formula	space group	system	functional	remark	result
Pb<sub>2</sub>TiO<sub>4</sub>	P4<sub>2</sub>/mbc, #135	(1 1 1) facet	r2SCAN+rVV10	-	surface energy σ 0.69 J/m²
Ru<sub>2</sub>WO<sub>6</sub>	P4<sub>2</sub>/mnm, #136	-	hybrid DFT (HSE06)	the magnetic order is undecided	magnetic moment per atom 0.00 Bohr magnetons per atom